DFT-r2SCAN run on HgSiF6 (mercuric hexafluorosilicate) (No. 148) finished: lowest zone-centre optic mode frequency (negative when imaginary) = 112.2 1/cm, ε∞ (isotropic average) = 2.377, n∞ (orientational average) = 1.542, ne − no = 0.013
HLE17 run on TiSnO4 (No. 65), in the HfSnO4 lattice finished: calculated smallest direct gap = 1.495 eV
DFT-PBEsol run on InScZnO4 (No. 160) finished: total (electronic + ionic) dielectric constant = 13.6
DFT-PBEsol run on RhCuAl2 (No. 123) finished: bulk modulus B = 166 GPa
DFT-HSE06 run on Cu2CdSiSSe3 (No. 8), +1.6% strain along [100], no Poisson relaxation (remark: without LO-TO splitting) finished: highest-frequency Γ mode without LO–TO splitting = 468 1/cm
GLLB-SC run on MgNaAgSnS4 (I-4), +1.6% uniaxial strain along [001] finished: calculated energy gap = 3.14 eV
PET-OMAD-S (machine-learned potential) run on HfPt2Ga (P63/mmc), -0.75% biaxial strain in the (11-20) plane finished: lowest zone-centre optic mode frequency (negative when imaginary) = 57.55 1/cm
r²SCAN+SOC run on La2Ag2SiGa (No. 156) finished: electronic density of states near the Fermi level (within about 0.2 eV) = 0.754 states/eV per atom
MACE-MPA-0 (machine-learned potential) run on LaInSeS (No. 6), in the LaAlSeS lattice finished: lowest zone-centre optic mode frequency (negative when imaginary) = 31.57 1/cm
DFT-PBEsol run on MgIn2 (No. 65) finished: vL (polycrystal) = 3.148 km s⁻¹, S-wave velocity of the polycrystalline material = 1.347 km s⁻¹, θD from elastic constants = 158.3 K
MACE-MPA-0 (machine-learned potential) run on Mg5SSe4 (No. 139) finished: isotropic shear modulus μ (Hill approximation) = 42.85 GPa, Hill-averaged Young's modulus = 104.7 GPa, single-crystal elastic constant C11 = 121.0 GPa, single-crystal elastic constant C12 = 31.57 GPa, single-crystal elastic constant C13 = 35.78 GPa, single-crystal elastic constant C33 = 117.3 GPa
DD-r²SCANH run on Rb2KTlI4 (P2/m), -1.2% uniaxial strain along [100] finished: calculated smallest direct gap = 5.596 eV
DFT-HSE06 run on L12 CoPd3 (remark: without LO-TO splitting) finished: highest-frequency Γ mode without LO–TO splitting = 220 1/cm
PET-OMAD-S (machine-learned potential) run on Li2O (lithium oxide) (No. 225), [001] axis strained uniaxially by +1.5% finished: lowest zone-centre optic mode frequency (negative when imaginary) = 431.6 1/cm
DFT-r2SCAN run on HfV2PtS8 (No. 12) finished: net magnetization = 0.17 Bohr magnetons per atom
vdW-DF2 run on Sc3RuCu2 (P4/mmm) finished: volume per atom = 18.1 Å3/atom